Simulation summary

At the WC level, Rb5AgAs2 [R-3m] shows a hole effective mass (harmonic mean over directions) of 1.071 m0, a GH of 7.55 GPa, a VRH-averaged elastic modulus E of 19.95 GPa, an elastic tensor component C11 of 33.97 GPa and an elastic tensor component C12 of 16.29 GPa.

At the SOGGA level, Sr2MgCl6 [C2/m] (remark: doubtful) shows a hole effective mass (harmonic mean over directions) of 2.168 m0.

According to GLLB-SC, NaTaF6 [P4_2/mcm] (+6.75% shear, axes [001] and [110]) has a hole effective mass (harmonic mean over directions) of 4.528 m0.

At the r²SCAN level, Gd2CN2O2 [P-3m1] (-0.75% biaxial strain in the (0001) plane) shows a hole effective mass (harmonic mean over directions) of 3.374 m0, a maximum local spin moment of 6.911 μB, a strain energy per atom of 1.070 meV/atom and an average in-plane stress (tensile positive) of -1.589 GPa.

At the GGA-PBEsol level, rhombohedral Ba2BiTaO6 (remark: doubtful) shows a hole effective mass (harmonic mean over directions) of 0.412 m0.

According to r2SCAN+D3(BJ), MgSn5O6 [P4mm] (under biaxial strain of +1% in the (001) plane) has a hole effective mass (harmonic mean over directions) of 1.441 m0, a strain energy per atom of 1.843 meV/atom and an average in-plane stress (tensile positive) of 1.858 GPa.

According to HISS, C7H8N4Te [P2_1] (under biaxial strain of -3% in the (010) plane, other dimensions fixed) (remark: doubtful) has a hole effective mass (harmonic mean over directions) of 6.983 m0.

At the GGA-PBEsol level, ScAgCr2O8 [I-4m2] (at 4 GPa) shows a hole effective mass (harmonic mean over directions) of 1.864 m0.

According to MGGAC, CsLiTlBi [R3m] has a hole effective mass (harmonic mean over directions) of 0.429 m0.

At the r2SCAN+D3(BJ)-ATM level, chlorothiazide (C7H6ClN3O4S2) [P1] (under biaxial strain of +1.5% in the (001) plane) (remark: doubtful) shows a hole effective mass (harmonic mean over directions) of 5.741 m0.

At the TASK level, Hg2Zn4S3Se3 [P3m1] shows a hole effective mass (harmonic mean over directions) of 0.411 m0.

According to r2SCAN+rVV10, IrTe6Br3 [R-3c] (+1.5% axial strain along [0001] at fixed cross-section) has a hole effective mass (harmonic mean over directions) of 0.655 m0, a strain energy per atom of 1.350 meV/atom and a tension-positive uniaxial stress of 0.972 GPa.